According to transition-state theory with Eckart tunneling on ωB97M-V//ωB97X-D3(BJ), the gas-phase ligand exchange W(CH3)6 + Si2H6 → WH(CH3)5 + CH3SiH2SiH3 (remark: not checked against measurements) has a log10 of the per-collision reaction probability at 100 °C in the high-pressure limit of -15.2, a log10 of the per-collision reaction probability at 200 °C in the high-pressure limit of -13.4, a log10 of the per-collision reaction probability at 300 °C in the high-pressure limit of -12.3 and a log10 of the per-collision reaction probability at 400 °C in the high-pressure limit of -11.4.
At the transition-state theory with Eckart tunneling on ωB97M-V//ωB97X-D3(BJ) level, the protonolysis reaction ReCl5 + CH3CH(CH3)OH → Re(CH3CH(CH3)O)Cl4 + HCl in the gas phase (remark: this method missed its lab check on rates; strong spin-orbit coupling is left out) shows a log10 of the per-collision reaction probability at 100 °C in the high-pressure limit of -4.9, a log10 of the per-collision reaction probability at 200 °C in the high-pressure limit of -5.2, a log10 of the per-collision reaction probability at 300 °C in the high-pressure limit of -5.3 and a log10 of the per-collision reaction probability at 400 °C in the high-pressure limit of -5.4.
At the transition-state theory with Eckart tunneling on ωB97M-V//ωB97X-D3(BJ) level, the metathesis reaction InH(CH3)2 + SiH4 → InH2(CH3) + SiH3CH3 in the gas phase (remark: not checked against measurements) shows a log10 of the per-collision reaction probability at 100 °C in the high-pressure limit of -22.3, a log10 of the per-collision reaction probability at 200 °C in the high-pressure limit of -18.5, a log10 of the per-collision reaction probability at 300 °C in the high-pressure limit of -16.0 and a log10 of the per-collision reaction probability at 400 °C in the high-pressure limit of -14.2.
At the transition-state theory with Eckart tunneling on ωB97M-V//ωB97X-D3(BJ) level, the insertion channel of the gas-phase SiHCl + HfF4 reaction leading to Hf(SiHClF)F3 (remark: this method missed its lab check on rates; in ωB97M-V at 300 °C it's limited by collisions, so only an upper bound; overstated, as the saddle lies below the reactants; may be far slower at low pressure) shows a log10 of the per-collision reaction probability at 100 °C in the high-pressure limit of 0.0, a log10 of the per-collision reaction probability at 200 °C in the high-pressure limit of 0.0, a log10 of the per-collision reaction probability at 300 °C in the high-pressure limit of 0.0 and a log10 of the per-collision reaction probability at 400 °C in the high-pressure limit of -0.1.
According to transition-state theory with Eckart tunneling on ωB97M-V//ωB97X-D3(BJ), the gas-phase formation of WO2(NH2)2 and HCl from WO2(NH2)Cl and NH3 by protonolysis (remark: this method missed its lab check on rates) has a log10 of the per-collision reaction probability at 100 °C in the high-pressure limit of -12.4, a log10 of the per-collision reaction probability at 200 °C in the high-pressure limit of -10.7, a log10 of the per-collision reaction probability at 300 °C in the high-pressure limit of -9.6 and a log10 of the per-collision reaction probability at 400 °C in the high-pressure limit of -8.8.
According to transition-state theory with Eckart tunneling on ωB97M-V//ωB97X-D3(BJ), the gas-phase oxidative addition Rh(MeCp) + CH3OH → RhH(CH3O)(MeCp) (remark: this method missed its lab check on rates; needs a change of spin, so may be far slower; another path, which needs no crossing of spins, may set the rate; may be far slower at low pressure) has a log10 of the singlet-channel reaction efficiency k/k_coll at 100 °C in the high-pressure limit of -8.0, a log10 of the singlet-channel reaction efficiency k/k_coll at 200 °C in the high-pressure limit of -7.7, a log10 of the singlet-channel reaction efficiency k/k_coll at 300 °C in the high-pressure limit of -7.5 and a log10 of the singlet-channel reaction efficiency k/k_coll at 400 °C in the high-pressure limit of -7.3.
At the transition-state theory with Eckart tunneling on ωB97M-V//ωB97X-D3(BJ) level, the metathesis reaction SiHI2CH2CH3 + Zn(C2H5)2 → SiI2(CH2CH3)2 + ZnH(C2H5) in the gas phase (remark: not checked against measurements) shows a log10 of the per-collision reaction probability at 100 °C in the high-pressure limit of -22.1, a log10 of the per-collision reaction probability at 200 °C in the high-pressure limit of -19.0, a log10 of the per-collision reaction probability at 300 °C in the high-pressure limit of -16.9 and a log10 of the per-collision reaction probability at 400 °C in the high-pressure limit of -15.4.
At the transition-state theory with Eckart tunneling on ωB97M-V//ωB97X-D3(BJ) level, the gas-phase ligand exchange Ir(CH2CHCHCH2)Cp + AlCl3 → Ir(CH2CHCHCH2)Cl + AlCpCl2 (remark: not checked against measurements; in ωB97M-V at 300 °C it's limited by the products' separation, so only an upper bound; the pair may be trapped as a complex) shows a log10 of the per-collision reaction probability at 100 °C in the high-pressure limit of -21.1, a log10 of the per-collision reaction probability at 200 °C in the high-pressure limit of -16.3, a log10 of the per-collision reaction probability at 300 °C in the high-pressure limit of -13.1 and a log10 of the per-collision reaction probability at 400 °C in the high-pressure limit of -10.9.
According to transition-state theory with Eckart tunneling on ωB97M-V//ωB97X-D3(BJ), the gas-phase abstraction Rh(EtCp)(cod) + CH3 → Rh(cyclo[C(CH2CH2)CHCHCHCH])(cod) + CH4 (cod: 1,5-cyclooctadiene) (remark: not checked against measurements) has a log10 of the per-collision reaction probability at 100 °C in the high-pressure limit of -11.1, a log10 of the per-collision reaction probability at 200 °C in the high-pressure limit of -9.9, a log10 of the per-collision reaction probability at 300 °C in the high-pressure limit of -9.0 and a log10 of the per-collision reaction probability at 400 °C in the high-pressure limit of -8.4.
According to transition-state theory with Eckart tunneling on ωB97M-V//ωB97X-D3(BJ), the gas-phase reaction Al(CH3)3 + SiCl(OSiH3)3 → Al(CH3)2Cl + Si(CH3)(OSiH3)3 (second reactant: a molecular model of a chloride; surface modeled: silica) (remark: not checked against measurements) has a log10 of the per-collision reaction probability at 100 °C in the high-pressure limit of -17.6, a log10 of the per-collision reaction probability at 200 °C in the high-pressure limit of -15.4, a log10 of the per-collision reaction probability at 300 °C in the high-pressure limit of -13.8 and a log10 of the per-collision reaction probability at 400 °C in the high-pressure limit of -12.7.
According to transition-state theory with Eckart tunneling on ωB97M-V//ωB97X-D3(BJ), the gas-phase oxidative addition Rh(EtCp) + H2O → RhH(EtCp)(OH) (remark: this method missed its lab check on rates; needs a change of spin, so may be far slower; another path, which needs no crossing of spins, may set the rate; may be far slower at low pressure) has a log10 of the singlet-channel reaction efficiency k/k_coll at 100 °C in the high-pressure limit of -9.7, a log10 of the singlet-channel reaction efficiency k/k_coll at 200 °C in the high-pressure limit of -8.8, a log10 of the singlet-channel reaction efficiency k/k_coll at 300 °C in the high-pressure limit of -8.2 and a log10 of the singlet-channel reaction efficiency k/k_coll at 400 °C in the high-pressure limit of -7.7.
At the transition-state theory with Eckart tunneling on ωB97M-V//ωB97X-D3(BJ) level, the gas-phase protolysis Rh(C2H4)2(acac) + N2H4 → Rh(NH2NH)(C2H4)2 + Hacac (Hacac: acetylacetone (enol), acac: acetylacetonate) (remark: this method missed its lab check on rates; a lower saddle may exist; another path may be far faster) shows a log10 of the per-collision reaction probability at 100 °C in the high-pressure limit of -17.8, a log10 of the per-collision reaction probability at 200 °C in the high-pressure limit of -15.1, a log10 of the per-collision reaction probability at 300 °C in the high-pressure limit of -13.3 and a log10 of the per-collision reaction probability at 400 °C in the high-pressure limit of -12.1.
According to transition-state theory with Eckart tunneling on ωB97M-V//ωB97X-D3(BJ), the gas-phase reaction Mo(N(CH3)2)4 + C6H5OH → Mo(OC6H5)(N(CH3)2)3 + HN(CH3)2 (second reactant: a molecular model of a phenolic hydroxyl; surface modeled: an oxidised carbon mask, or a resist) (remark: not checked against measurements; overstated, as the saddle lies below the reactants) has a log10 of the per-collision reaction probability at 100 °C in the high-pressure limit of -4.5, a log10 of the per-collision reaction probability at 200 °C in the high-pressure limit of -4.9, a log10 of the per-collision reaction probability at 300 °C in the high-pressure limit of -5.2 and a log10 of the per-collision reaction probability at 400 °C in the high-pressure limit of -5.3.
According to transition-state theory with Eckart tunneling on ωB97M-V//ωB97X-D3(BJ), the gas-phase protolysis Mo(NH2)2F4 + NH3 → Mo(NH2)3F3 + HF (remark: this method missed its lab check on rates) has a log10 of the per-collision reaction probability at 100 °C in the high-pressure limit of -12.2, a log10 of the per-collision reaction probability at 200 °C in the high-pressure limit of -10.7, a log10 of the per-collision reaction probability at 300 °C in the high-pressure limit of -9.6 and a log10 of the per-collision reaction probability at 400 °C in the high-pressure limit of -8.8.
At the transition-state theory with Eckart tunneling on ωB97M-V//ωB97X-D3(BJ) level, the gas-phase formation of SiF4 and CH4 from SiF3CH3 and HF by protonolysis (remark: this method missed its lab check on rates) shows a log10 of the per-collision reaction probability at 100 °C in the high-pressure limit of -24.5, a log10 of the per-collision reaction probability at 200 °C in the high-pressure limit of -20.3, a log10 of the per-collision reaction probability at 300 °C in the high-pressure limit of -17.5 and a log10 of the per-collision reaction probability at 400 °C in the high-pressure limit of -15.5.
At the transition-state theory with Eckart tunneling on ωB97M-V//ωB97X-D3(BJ) level, the gas-phase formation of SiI2(OH)2 and H2 from SiHI2OH and H2O by protonolysis (remark: this method missed its lab check on rates) shows a log10 of the per-collision reaction probability at 100 °C in the high-pressure limit of -22.3, a log10 of the per-collision reaction probability at 200 °C in the high-pressure limit of -18.8, a log10 of the per-collision reaction probability at 300 °C in the high-pressure limit of -16.4 and a log10 of the per-collision reaction probability at 400 °C in the high-pressure limit of -14.7.
At the transition-state theory with Eckart tunneling on ωB97M-V//ωB97X-D3(BJ) level, the gas-phase reaction Ir(acac)(CO)2 + CH3SH → Ir(CH3S)(CO)2 + acacH (Hacac: acetylacetone (enol), acac: acetylacetonate) (remark: this method missed its lab check on rates; in ωB97M-V at 300 °C it's limited by the products' separation, so only an upper bound; part of the path wasn't followed, so the barrier may be higher) shows a log10 of the per-collision reaction probability at 100 °C in the high-pressure limit of -12.8, a log10 of the per-collision reaction probability at 200 °C in the high-pressure limit of -9.9, a log10 of the per-collision reaction probability at 300 °C in the high-pressure limit of -8.3 and a log10 of the per-collision reaction probability at 400 °C in the high-pressure limit of -7.5.
According to transition-state theory with Eckart tunneling on ωB97M-V//ωB97X-D3(BJ) (ωB97X-V for some structures), the homogeneous gas-phase silylation step MoOF4 + SiHCl3 → MoO(SiCl3)F3 + HF (remark: not checked against measurements) has a log10 of the per-collision reaction probability at 100 °C in the high-pressure limit of -33.1, a log10 of the per-collision reaction probability at 200 °C in the high-pressure limit of -27.3, a log10 of the per-collision reaction probability at 300 °C in the high-pressure limit of -23.4 and a log10 of the per-collision reaction probability at 400 °C in the high-pressure limit of -20.7.